[PBEsol+DMFT] Fe₅MnCoNi₅ [Cm, no. 8]: largest lasting moment of a d shell in the paramagnet = 2.516 μB, largest instantaneous moment of a d shell = 3.038 μB
[PBEsol+DMFT] TiVN(112̄0) surface [P3m1, no. 156], 5.8 Å film: largest lasting moment of a d shell in the paramagnet = 1.027 μB, largest instantaneous moment of a d shell = 2.114 μB, mass enhancement of the quasiparticles = 1.813